Calculated properties

An O atom (bonded to 1 In and 2 Ga; 2.84 Å from the defect) at an O vacancy holding one H (charge -1; as H on metal; the missing O was bonded to 2 Ga and 1 Zn; nearest metals Ga at 1.7 Å, Ga at 1.8 Å, Zn at 3.1 Å, Zn at 3.3 Å and In at 3.4 Å) in low-density non-crystalline InGaZnO4 (mass density 5.24 g/cm³) was studied in HSE06 on r²SCAN geometries (remark: such values missed their lab check; a learned potential made the glass; metals trap two of the electrons, and in HSE06 such forms are almost never as stable as charge +1), where its oxygen-17 quadrupolar coupling C_Q equals 4.59 MHz.